Calculated properties

When Rh(PF3)3 adsorbed on RhAl(110) exposing both Al and Rh atoms is calculated with rev-vdW-DF2 (remark: this method missed its lab check), the ΔE_form (ref. Rh(s), HF(g), PH3(g), H2(g)) is -7.72 eV.
When O interstitial in low-density amorphous InGaZnO4 (5.24 g/cm³) (at a site where it rests at charge 0 as a peroxide ion, with O bonded to Ga at 1.86 Å, In at 2.18 Å, and O bonded to Zn at 2.02 Å, In at 2.18 Å, Fermi level at the conduction band minimum, against ½O2) is calculated with DD-PBE0 (remark: a learned potential made the glass; not checked against measurements, and a related check on crystals missed; one site in one model), the formation energy in charge state 0 is 0.82 eV and the formation energy in charge state -2 is -1.97 eV.
We ran r2SCAN+rVV10//rev-vdW-DF2 on CCHCH(O)CC on Ru(10-15) (remark: the same calculation in rev-vdW-DF2 missed its lab check) and found that its reaction energy to form it from the gases CH4, H2O and H2 is 5.51 eV.
When PH2 adsorbed on IrAl(110) exposing both Al and Ir atoms is calculated with r2SCAN+rVV10//rev-vdW-DF2 (remark: the same calculation in rev-vdW-DF2 missed its lab check), the ΔE_form (ref. PH3(g) and H2(g)) is -2.28 eV.